First-principles data

compound, system, theory, remark, log10 of the W(110)/SiO₂ uptake rate ratio at 150 °C, log10 of the W(110)/SiO₂ uptake rate ratio at 250 °C, log10 of the W(110)/SiO₂ uptake rate ratio at 350 °C
"bare tungsten(110) versus amorphous SiO₂, OH coverage 4.1 nm⁻²", "initial uptake of (cyclopentadienyl)tris(dimethylamido)hafnium with no inhibitor, precursor pressure at the surface 10 Pa", transition-state theory on rev-vdW-DF2//r²SCAN+rVV10 (no better than guessing on published processes), "this method missed its lab check on sticking probabilities; first steps on ideal surfaces, not a film's selectivity; one patch of a glass that a learned potential made; the slab has a lower form; this approach missed its lab check on selectivity; uptake on W(110) may be too high", 0.0, 0.0, 0.0